- Ni3Cu (Cmmm): r2SCAN average QTAIM atomic volume of Ni 10.8 Å^3, average QTAIM atomic volume of Cu 10.8 Å^3
- Ba₄AuAsO (No. 63): r2SCAN+rVV10 average QTAIM atomic volume of Ba 29.1 Å^3, average QTAIM atomic volume of Au 48.0 Å^3, average QTAIM atomic volume of As 47.4 Å^3, average QTAIM atomic volume of O 15.8 Å^3
- barium silver antimonide (BaAg₃Sb₂) (No. 164): r2SCAN+rVV10 average QTAIM atomic volume of Ba 28.5 Å^3, average QTAIM atomic volume of Ag 20.0 Å^3, average QTAIM atomic volume of Sb 32.5 Å^3
- Na₃Ca₂YbBiSb₂ (No. 38): r2SCAN+rVV10 average QTAIM atomic volume of Na 9.7 Å^3, average QTAIM atomic volume of Ca 17.1 Å^3, average QTAIM atomic volume of Yb 21.7 Å^3, average QTAIM atomic volume of Bi 60.9 Å^3, average QTAIM atomic volume of Sb 56.0 Å^3
- cerium gold antimonide (Ce₃Au₃Sb₄) (No. 220): r2SCAN+rVV10 average QTAIM atomic volume of Ce 21.3 Å^3, average QTAIM atomic volume of Au 24.5 Å^3, average QTAIM atomic volume of Sb 29.7 Å^3
- CaRh₃Ga₂ intermetallic (No. 191): r2SCAN average QTAIM atomic volume of Ca 13.9 Å^3, average QTAIM atomic volume of Rh 20.6 Å^3, average QTAIM atomic volume of Ga 13.4 Å^3
- samarium palladium silicide (SmPd₂Si₂) (No. 139): r2SCAN average QTAIM atomic volume of Sm 17.8 Å^3, average QTAIM atomic volume of Pd 18.8 Å^3, average QTAIM atomic volume of Si 15.7 Å^3
- ScIr4Ga3 (P4/mmm): r2SCAN average QTAIM atomic volume of Sc 8.9 Å^3, average QTAIM atomic volume of Ir 18.9 Å^3, average QTAIM atomic volume of Ga 10.3 Å^3
- BaMgAu2Sn (I-4m2): r2SCAN average QTAIM atomic volume of Ba 27.2 Å^3, average QTAIM atomic volume of Mg 7.7 Å^3, average QTAIM atomic volume of Au 33.1 Å^3, average QTAIM atomic volume of Sn 26.8 Å^3
- LiCuSnO4 (C2/m): r2SCAN average QTAIM atomic volume of Li 3.4 Å^3, average QTAIM atomic volume of Cu 8.3 Å^3, average QTAIM atomic volume of Sn 10.0 Å^3, average QTAIM atomic volume of O 14.3 Å^3
- ScMg₂Au intermetallic (No. 99): r2SCAN average QTAIM atomic volume of Sc 13.6 Å^3, average QTAIM atomic volume of Mg 16.3 Å^3, average QTAIM atomic volume of Au 35.6 Å^3
- Y2Au3Zn2 (Cmcm): r2SCAN average QTAIM atomic volume of Y 15.9 Å^3, average QTAIM atomic volume of Au 27.3 Å^3, average QTAIM atomic volume of Zn 15.2 Å^3
- K2SiCl6 (Fm-3m): r2SCAN+rVV10 average QTAIM atomic volume of K 20.5 Å^3, average QTAIM atomic volume of Si 4.3 Å^3, average QTAIM atomic volume of Cl 28.5 Å^3
- La2Pd6Sn (P-3m1): r2SCAN average QTAIM atomic volume of La 20.8 Å^3, average QTAIM atomic volume of Pd 19.9 Å^3, average QTAIM atomic volume of Sn 19.3 Å^3
- In₂Ga₃Sn₂ intermetallic (No. 2): r2SCAN average QTAIM atomic volume of In 25.5 Å^3, average QTAIM atomic volume of Ga 20.8 Å^3, average QTAIM atomic volume of Sn 28.7 Å^3
- zinc manganese gallium sulfide (ZnMnGa₄S₈) (No. 5): r2SCAN average QTAIM atomic volume of Zn 13.4 Å^3, average QTAIM atomic volume of Mn 13.9 Å^3, average QTAIM atomic volume of Ga 12.5 Å^3, average QTAIM atomic volume of S 27.8 Å^3